Within r²SCAN, HfBi (space group No. 198) is found to have a ν_VRH of 0.316, a polycrystalline longitudinal sound velocity of 3.447 km/s, a transverse acoustic velocity vT in polycrystalline form of 1.788 km/s and a Debye temperature derived from elastic moduli of 206.9 K.

Ca3ZnO (space group Pm-3m) was studied in AM05, where its ν_VRH equals 0.217, its polycrystalline longitudinal sound velocity equals 5.806 km/s, its transverse acoustic velocity vT in polycrystalline form equals 3.490 km/s and its Debye temperature derived from elastic moduli equals 412.0 K.

ordered RbMg0.5Hg0.5F3 (space group No. 225) was studied in vdW-DF-cx, where its ν_VRH equals 0.309, its polycrystalline longitudinal sound velocity equals 4.242 km/s, its transverse acoustic velocity vT in polycrystalline form equals 2.232 km/s and its Debye temperature derived from elastic moduli equals 293.9 K.

Ca6Sc2O (space group No. 225) was studied in HSE, where its ν_VRH equals 0.319.

LiTiRhPb (space group No. 216) (on the lattice of LiZrRhPb) was studied in HSE, where its ν_VRH equals 0.339, its polycrystalline longitudinal sound velocity equals 3.878 km/s, its transverse acoustic velocity vT in polycrystalline form equals 1.915 km/s and its Debye temperature derived from elastic moduli equals 248.4 K.

Ta2MoOs (space group Fm-3m) (on the lattice of Ta2MoFe) was studied in r²SCAN, where its ν_VRH equals 0.291, its polycrystalline longitudinal sound velocity equals 5.764 km/s, its transverse acoustic velocity vT in polycrystalline form equals 3.130 km/s and its Debye temperature derived from elastic moduli equals 418.2 K.

Within r²SCAN, LiMgPtSb (space group No. 216) is found to have a ν_VRH of 0.340, a polycrystalline longitudinal sound velocity of 4.044 km/s, a transverse acoustic velocity vT in polycrystalline form of 1.990 km/s and a Debye temperature derived from elastic moduli of 258.6 K.

Ni3AuO (space group No. 221) was studied in GGA-PBEsol, where its ν_VRH equals 0.381, its polycrystalline longitudinal sound velocity equals 4.923 km/s, its transverse acoustic velocity vT in polycrystalline form equals 2.159 km/s and its Debye temperature derived from elastic moduli equals 325.5 K.